{"formula": "gaseous InCl(AsH3)", "case": "name: (arsine)chloroindium", "xc": "B2GP-PLYP-D3(BJ)//ωB97X-D3(BJ)", "remark": "not checked against measurements", "vertical ionization potential [eV]": 8.95, "adiabatic IP [eV]": 8.36, "VEA [eV]": 0.28, "EA (adiabatic) [eV]": 0.40, "anion vertical electron detachment energy (VEDE) [eV]": 0.50}
{"formula": "gaseous AlMe(NH2)", "case": "name: amido(methyl)aluminium", "xc": "PBE0-D3(BJ)//ωB97X-D3(BJ)", "remark": "not checked against measurements", "vertical ionization potential [eV]": 7.37, "adiabatic IP [eV]": 6.46, "VEA [eV]": 0.54, "EA (adiabatic) [eV]": 0.83, "anion vertical electron detachment energy (VEDE) [eV]": 1.06}